DFT results

PBEsol gives Ru3Zr5 in P4/mmm a density of states within about 0.2 eV of the Fermi level of 0.701 states/eV per atom, a shear modulus (Hill average) of 70.99 GPa, a Young's modulus (Hill average) of 185.7 GPa, an elastic constant C11 of 296.5 GPa, an elastic constant C12 of 102.8 GPa and an elastic constant C13 of 105.0 GPa.
SCAN predicts that face-centered cubic Ag (uniaxially strained by +1.6% along [111], zero transverse strain) has a density of states within about 0.2 eV of the Fermi level of 0.257 states/eV per atom, a mean Fermi velocity of 14.69 10⁵ m/s, a Drude plasma energy (mean over directions) of 9.304 eV, a Drude plasma energy (in the basal plane) of 9.322 eV, a Drude plasma energy (along c) of 9.269 eV and a resistivity times mean free path, ρλ (mean over directions) of 8.511 10⁻¹⁶ Ω m². Experiment gives unstrained Ag (Fm-3m) a plasma energy of 8.81 eV, a plasma energy of 9.2 eV (Drude plasma energy) and a plasma energy of 9.02 eV (Drude fit to optical data).
vdW-DF2 predicts that TiMgK2Te4 in I-42m (remark: without LO-TO splitting) has a top optical phonon of 264 cm⁻¹.
PBEsol predicts that ordered Hg0.2Zn0.8Te in I-4m2 ([100], [001] shear strain component = +3.6%) has a calculated band gap of 0.63 eV.
TASK predicts that ordered Mg0.25Cd0.25Zn0.5O in I-4m2 has a calculated smallest direct gap of 3.703 eV.
r²SCAN gives AuBa2P in Fm-3m (+1.5% (111) biaxial strain, out-of-plane dimension fixed) a static permittivity of 34.7.
GAM predicts that Mg2GeO4 in Imma (+2% uniaxial strain parallel to [001]) has a calculated band gap of 3.00 eV. In experiments on Mg2GeO4 (spinel, Fd-3m), the optical gap is 5.1 eV (film, spectroscopic ellipsometry).
PET-OMat-S (machine-learned potential) gives Nb3BeTa2 in R-3m a volume of 17.1 Å³ per atom.
revPBE0 predicts that ordered Sr0.5Ca0.5BiO3 in R3 (-2.25% (10-10) biaxial strain, out-of-plane dimension fixed) has a calculated band gap of 4.24 eV.
HSE06 gives Mg3SSeTe in Cm an energy of formation of -1.32 eV per atom.
PET-OMAD-S (machine-learned potential) predicts that ordered SnTe0.25Se0.25S1.5 in R3m has a transverse speed of sound in a polycrystal of 2.224 km/s and an elastic Debye temperature of 252.8 K.
r²SCAN gives CGe7 in Pmm2 a density of 5.472 g/cm³, a mean distance to the nearest neighbour of 2.232 Å, a lattice constant a of 3.815 Å, a lattice constant b of 7.671 Å, a lattice constant c of 5.396 Å and a mean distance from the C site to its 4 nearest neighbours of 2.107 Å.
r²SCAN gives Al6WNbTi4 in C2/m a volume of 15.9 Å³ per atom.
HSE06 gives AlZn2Au3 in Cmmm (at 5 GPa) (remark: without LO-TO splitting) a top optical phonon of 266 cm⁻¹.
r²SCAN+D3(BJ) predicts that ZrTeHI in R3m has a hole mass (harmonic mean over directions) of 0.668 m_e.
r²SCAN predicts that Ag3Ni2La in P6/mmm has a density of 8.868 g/cm³, a mean distance to the nearest neighbour of 2.735 Å, a lattice constant a of 5.392 Å, a lattice constant c of 4.312 Å and a mean distance from the Ni site to its 12 nearest neighbours of 2.886 Å.
r²SCAN gives AgMoFr2I6 in Fm-3m a net moment of 0.30 μB per atom.
r²SCAN predicts that ordered CoPSe0.25S0.75 in R3 (remark: without LO-TO splitting) has a top optical phonon of 470 cm⁻¹.
AM05 predicts that Nb2IrPt5 in I4/mmm has a volume of 15.2 Å³ per atom.
r²SCAN gives IrCdRbBr5Cl in P1 (remark: doubtful) a hole mass (harmonic mean over directions) of 2.500 m_e.
r²SCAN gives Hg4Mg2S3Se3 in P2/m an energy of formation of -0.53 eV per atom.
LMBJ gives CsNaPdH2 in I4mm (+1.5% biaxial strain in the (001) plane, other dimensions held) a calculated band gap of 1.11 eV.
PBEsol predicts that Hf2ZrTiO8 in Cmm2 has a volume of 12.0 Å³ per atom.
HSE06 gives ScAuS2 in P3m1 a volume of 20.7 Å³ per atom.